{"compound": "As1 Bi1 Ca1 O6", "space_group": "P312", "system": "-1% isotropic strain within the (11-20) plane", "method": "GGA-PBEsol", "remark": "without LO-TO splitting", "top optical phonon [cm-1]": 646}
{"compound": "CaCu4Sb2", "space_group": "R-3m", "method": "MACE-MPA-0 (machine-learned potential)", "energy of formation [eV/atom]": -0.24}
{"compound": "nickel fluoride NiF3", "space_group": "Pm-3m", "method": "PBEsol+U", "remark": "without LO-TO splitting", "top optical phonon [cm-1]": 564}
{"compound": "titanium silver nitride Ti3AgN2", "space_group": "P6_3/mmc", "method": "MACE-MPA-0 (machine-learned potential)", "lowest optical phonon at the zone centre (negative if imaginary) [cm⁻¹]": 40.55}
{"compound": "F1 H2 Mg1 Rb1", "space_group": "P4/mmm", "method": "WC", "hole mass (harmonic mean over directions) [m_e]": 0.598, "shear modulus (Hill average) [GPa]": 35.79, "Young's modulus (Hill average) [GPa]": 84.05, "elastic constant C11 [GPa]": 74.59, "elastic constant C12 [GPa]": 20.67}
{"compound": "B1 Cs3 O1 S2", "space_group": "Pm", "method": "AM05", "computed band gap [eV]": 1.67}
{"compound": "hafnium zirconium platinum selenide HfZrPtSe6", "space_group": "P3m1", "method": "WC", "remark": "doubtful: the gap is so narrow that the bands may be crossed or inverted", "computed band gap [eV]": 0.08}
{"compound": "tantalum nickel silicide TaNiSi", "space_group": "F-43m", "method": "GGA-PBEsol", "phonon-limited resistivity at 300 K [μΩ cm]": 60.9}
{"compound": "titanium hafnium tungsten carbide TiHfWC3", "space_group": "Imm2", "method": "r²SCAN", "volume [Å³/atom]": 10.9}
{"compound": "Hg4 Se1 Te3", "space_group": "Pmm2", "method": "GGA-PBEsol", "volume [Å³/atom]": 33.0}
{"compound": "SrPdMnGe2", "space_group": "F222", "method": "r²SCAN", "net moment [μB/atom]": 0.73}
{"compound": "infinite-layer LaNiO2", "method": "GGA-PBEsol", "density of states within about 0.2 eV of the Fermi level [states/eV per atom]": 0.317, "mean Fermi velocity [10⁵ m/s]": 4.844, "spin polarisation near the Fermi level [%]": -6.69, "largest spin moment on one atom [μB]": 0.094}
{"compound": "Pb2CaSbBr2Cl", "space_group": "P4/mmm", "method": "GGA-PBEsol", "lowest optical phonon at the zone centre (negative if imaginary) [cm⁻¹]": 23.87}
{"compound": "V2Zn5Pt", "space_group": "C222", "method": "DFT-LDA", "net moment [μB/atom]": 0.29}
{"compound": "zirconium platinum gallium antimonide Zr2Pt2GaSb", "space_group": "I-42d", "system": "under uniaxial strain of +1.6% in the [110] direction", "method": "r²SCAN", "energy relative to the unstrained cell [meV/atom]": 2.899, "uniaxial stress, positive in tension [GPa]": 2.810}
{"compound": "lutetium scandium indium sulfide LuScIn4S8", "space_group": "C2/m", "method": "PET-MAD-S 1.6 (machine-learned potential)", "transverse speed of sound in a polycrystal [km/s]": 1.886, "elastic Debye temperature [K]": 219.1}